Within GLLB-SC, ZnCdBr$_{4}$ in C2/m is found to have an electron effective mass of 0.31 m0.